{"compound": "MnFe3Al2", "space_group": "Cmmm", "system": "(110) surface plane, Fe-terminated, with Mn beneath and, on the other side, Al-terminated, with Fe and Al beneath", "method": "r2SCAN", "mean surface energy [J/m²]": 2.23, "mean tensile surface stress averaged over directions [N/m]": 1.7}
{"compound": "D0a MoNi3", "system": "(010) surface plane, MoNi-terminated, with 2 Ni beneath and, on the other side, terminated by 2 Ni, with MoNi beneath", "method": "r2SCAN", "mean surface energy [J/m²]": 2.93, "mean tensile surface stress averaged over directions [N/m]": 2.6}
{"compound": "C15 LuRh2", "system": "(111) surface plane, Lu-terminated, with Rh beneath and, on the other side, terminated by 3 Rh, with Lu beneath", "method": "r2SCAN", "mean surface energy [J/m²]": 2.18, "mean tensile surface stress averaged over directions [N/m]": 1.8}
{"compound": "NdPd2O4", "space_group": "I4_1/a", "system": "(211) surface plane, Pd-terminated, with O beneath and, on the other side, O-terminated, with O and NdO beneath", "method": "r2SCAN", "mean surface energy [J/m²]": 1.36, "mean tensile surface stress averaged over directions [N/m]": 1.3}
{"compound": "Mn3Nb(PO4)6", "space_group": "R3", "system": "(10-11) surface plane, terminated by O (out of 3 O), with Mn, P (out of PO) and O beneath and, on the other side, terminated by O (out of PO), with O, P, 2 O (out of 3 O) and PO2 beneath", "method": "r2SCAN", "remark": "The work function lies outside the usual range, so it may be wrong", "mean surface energy [J/m²]": 1.15, "mean tensile surface stress averaged over directions [N/m]": -0.4}
{"compound": "B2 DyMg", "system": "(111) surface plane, Mg-terminated, with Dy beneath and, on the other side, Dy-terminated, with Mg beneath", "method": "r2SCAN", "mean surface energy [J/m²]": 1.21, "mean tensile surface stress averaged over directions [N/m]": 0.4}
{"compound": "Y2Mn2B2C", "space_group": "C2/m", "system": "(100) surface plane, B-terminated, with Mn beneath and, on the other side, Y-terminated, with C beneath", "method": "r2SCAN", "mean surface energy [J/m²]": 1.92, "mean tensile surface stress averaged over directions [N/m]": 0.2}
{"compound": "Co3Pt5", "space_group": "Cmmm", "system": "(110) surface plane, terminated by a half-occupied layer of CoPt, with CoPt and CoPt beneath and, on the other side, terminated by a half-occupied layer of CoPt, with 2 Pt beneath", "method": "r2SCAN", "mean surface energy [J/m²]": 2.10, "mean tensile surface stress averaged over directions [N/m]": 2.5}
{"compound": "WRu3", "space_group": "Pmm2", "system": "(011) surface, ending in half a plane of Ru over W and, on the other side, ending in half a plane of Ru over Ru and Ru", "method": "r2SCAN", "mean surface energy [J/m²]": 3.26, "mean tensile surface stress averaged over directions [N/m]": 2.6}
{"compound": "Sc5SbSe5", "space_group": "C2/m", "system": "(20-1) surface plane, Sc3SbSe2-terminated, with Sc2Se3 beneath and, on the other side, Sc2Se3-terminated, with Sc3SbSe2 beneath", "method": "r2SCAN", "mean surface energy [J/m²]": 0.51, "mean tensile surface stress averaged over directions [N/m]": 1.4}
{"compound": "Li(O2)4", "space_group": "R-3m", "system": "(21-31) surface plane, terminated by 2 O, with 2 O beneath and, on the other side, terminated by 2 O, with Li beneath", "method": "r2SCAN+rVV10", "mean surface energy [J/m²]": 0.29, "mean tensile surface stress averaged over directions [N/m]": -0.1}
{"compound": "AgCu2PS4", "space_group": "I-42m", "system": "(112) surface plane, S-terminated, with AgCu2P beneath and, on the other side, terminated by 2 S, with S beneath", "method": "r2SCAN", "mean surface energy [J/m²]": 0.37, "mean tensile surface stress averaged over directions [N/m]": 0.2}
{"compound": "HgGeTe", "space_group": "P3m1", "system": "(0001) surface plane, Hg-terminated, with Ge beneath and, on the other side, Te-terminated, with Ge beneath", "method": "r2SCAN+rVV10", "mean surface energy [J/m²]": 0.36, "mean tensile surface stress averaged over directions [N/m]": 0.7}
{"compound": "ZnMnScS4", "space_group": "Imma", "system": "(001) surface plane, Mn2S4-terminated, with Zn beneath and, on the other side, Zn-terminated, with 2 S beneath", "method": "r2SCAN", "mean surface energy [J/m²]": 0.52, "mean tensile surface stress averaged over directions [N/m]": 1.0}
{"compound": "La4Au3Ge", "space_group": "Pmm2", "system": "(010) surface plane, La2AuGe-terminated, with La2Au2 beneath and, on the other side, La2Au2-terminated, with La2AuGe beneath", "method": "r2SCAN", "mean surface energy [J/m²]": 0.94, "mean tensile surface stress averaged over directions [N/m]": 1.0}
{"compound": "C12H8Hg2I4N6", "space_group": "P-1", "system": "(11-1) surface plane, terminated by I (out of HgNI), with Hg (out of HgNI), I, H (out of CH3), CH2 (out of CH3) and 2 C beneath and, on the other side, terminated by H (out of CH3), with CH2 (out of CH3), 2 C, CN, CH, NI (out of HgNI), C, N, N, C, HgN (out of HgNI) and I beneath", "method": "r2SCAN+rVV10", "mean surface energy [J/m²]": 0.20, "mean tensile surface stress averaged over directions [N/m]": 0.1}
{"compound": "CuInSeS", "space_group": "I212121", "system": "(101) surface, ending in Cu over Se and, on the other side, ending in S over In", "method": "r2SCAN", "mean surface energy [J/m²]": 0.47, "mean tensile surface stress averaged over directions [N/m]": 0.1}
{"compound": "VIrGe", "space_group": "F-43m", "system": "(311) surface plane, Ir-terminated, with Ge beneath and, on the other side, V-terminated, with Ge beneath", "method": "r2SCAN", "mean surface energy [J/m²]": 2.61, "mean tensile surface stress averaged over directions [N/m]": 1.5}
{"compound": "Fe2AlSi", "space_group": "Pm-3m", "system": "(111) surface, ending in Fe over AlSi3 and, on the other side, ending in 3 Fe over Al3Si", "method": "r2SCAN", "mean surface energy [J/m²]": 1.89, "mean tensile surface stress averaged over directions [N/m]": 0.6}
{"compound": "AlCr2Se4", "space_group": "Fd-3m", "system": "(100) surface, ending in half a plane of Al over Cr2Se4", "method": "r2SCAN", "mean surface energy [J/m²]": 0.61, "mean tensile surface stress averaged over directions [N/m]": 1.8}
{"compound": "BaTi2As2O", "space_group": "P4/mmm", "system": "(100) surface plane, BaTiO-terminated, with TiAs2 beneath and, on the other side, TiAs2-terminated, with BaTiO beneath", "method": "r2SCAN", "mean surface energy [J/m²]": 1.26, "mean tensile surface stress averaged over directions [N/m]": 0.7}
{"compound": "Cu2CdSnSe3S", "space_group": "Cm", "system": "(110) surface plane, terminated by a half-occupied layer of Se, with Cd beneath and, on the other side, terminated by a half-occupied layer of Se, with Cu beneath", "method": "r2SCAN", "mean surface energy [J/m²]": 0.60, "mean tensile surface stress averaged over directions [N/m]": 0.3}
{"compound": "NbPd6Au", "space_group": "P4/mmm", "system": "(100) surface plane, terminated by 4 Pd, with NbPd2Au beneath and, on the other side, NbPd2Au-terminated, with 4 Pd beneath", "method": "r2SCAN", "mean surface energy [J/m²]": 1.87, "mean tensile surface stress averaged over directions [N/m]": 2.3}
{"compound": "TbPt4In", "space_group": "F-43m", "system": "(111) surface, ending in In over Pt and, on the other side, ending in 3 Pt over Tb", "method": "r2SCAN", "mean surface energy [J/m²]": 1.41, "mean tensile surface stress averaged over directions [N/m]": 1.5}